We ran transition-state theory on optB88-vdW//r2SCAN+rVV10 (no better than guessing on published processes) on the initial uptake of HfCl4 after the inhibitor iodoethane (100 Pa; a layer with a one-molecule gap in each cell wherever it stays) on W(110) (clean) vs. a-SiO₂ (4.1 OH nm⁻²) (precursor pressure of 10 Pa) (remark: r2SCAN+rVV10 missed its lab check on sticking probabilities; first steps on ideal surfaces, not a film's selectivity; one patch of a glass that a learned potential made; the limits are for a further step that takes 1 s or no time; the slab has a lower form; this approach missed its lab check on selectivity; uptake on W(110) may be too high) and found that its lower limit of log10 of the uptake rate on W(110) over that on SiO2 (350 °C) is -3.0 and its upper limit of log10 of the uptake rate on W(110) over that on SiO2 (350 °C) is 0.1.